First-principles data

Crystal & Case & Functional & Remark & Result \\
\hline
Ru-doped Mo(111) (one substitutional dopant, site 5.2 Å below the surface) & - & rev-vdW-DF2 & this method missed its lab check on pure metals & E_f(Ru_Mo) with respect to solid Ru and Mo 0.56 eV \\
N-doped Rh(110) (one substitutional dopant, site 4.0 Å below the surface) & N does not stay on-site when relaxed & r2SCAN+rVV10 on rescaled rev-vdW-DF2 geometries & the same calculation in rev-vdW-DF2 missed its lab check on pure metals & substitutional incorporation energy (N source: gaseous NH3 minus 3/2 H2, Rh sink: crystalline Rh) 3.56 eV; energy change on moving the impurity to this site from an equivalent site 5.2 Å below the surface 0.03 eV \\